- YAl3C3 (P63/mmc): r2SCAN meta-GGA ρ 3.91 g/cc, E_compound − E_competing phases -79 meV/atom, cohesive energy Ec 5.83 eV per atom
- ordered Ba0.5Ca0.5 (P4/mmm): r2SCAN meta-GGA ρ 2.72 g/cc, cohesive energy Ec 2.02 eV per atom, N(EF) 0.919 per eV per atom
- Mn3Fe7B10 (Pccn): r2SCAN meta-GGA ρ 6.53 g/cc, E_compound − E_competing phases 184 meV/atom, cohesive energy Ec 5.37 eV per atom, N(EF) 0.39 per eV per atom
- Y7Cu16TiO32 (P1): HSE06 hybrid DFT ρ 6.12 g/cc
- La2Hf3NTe2 (I4/mmm): r2SCAN meta-GGA ρ 9.10 g/cc, E_compound − E_competing phases 180 meV/atom, cohesive energy Ec 5.80 eV per atom, N(EF) 0.58 per eV per atom
- NaLu4Si8PON16 (P1): r2SCAN meta-GGA ρ 5.45 g/cc, cohesive energy Ec 5.96 eV per atom
- CeNi5 (P6/mmm): r2SCAN meta-GGA ρ 8.96 g/cc, E_compound − E_competing phases -45 meV/atom, cohesive energy Ec 4.84 eV per atom, N(EF) 0.83 per eV per atom; vs expt.: density 8.75 g/cm³ (CaCu5 type, X-ray density from lattice constants)
- Cu5Si (P-62m): r2SCAN meta-GGA ρ 8.31 g/cc, E_compound − E_competing phases 15 meV/atom, cohesive energy Ec 4.08 eV per atom, N(EF) 0.31 per eV per atom; vs expt.: Cu5Si (γ, β-Mn type, P4132): density 7.94 g/cm³
- RbBa2Pt8 (Cm): r2SCAN meta-GGA ρ 14.18 g/cc, E_compound − E_competing phases 59 meV/atom, cohesive energy Ec 5.11 eV per atom, N(EF) 0.40 per eV per atom
- Sc4NbGe3 (I4/mcm): DFT-LDA ρ 5.69 g/cc, E_compound − E_competing phases 20 meV/atom, N(EF) 0.80 per eV per atom
- KCa6V4O17 (R-3m): r2SCAN+U ρ 3.13 g/cc, E_compound − E_competing phases 19 meV/atom
- CaHfO3 (R-3): DFT-LDA ρ 6.86 g/cc, E_compound − E_competing phases 34 meV/atom